{"formula": "intermetallic HfTaMo2", "sg": "Fm-3m", "xc": "PBEsol", "remark": "without LO-TO splitting", "highest phonon wavenumber at q = 0 (without LO–TO splitting) [1/cm]": 206}
{"formula": "intermetallic Zr6WPt", "sg": "I4/mmm", "xc": "r2SCAN", "remark": "without LO-TO splitting", "highest phonon wavenumber at q = 0 (without LO–TO splitting) [1/cm]": 203}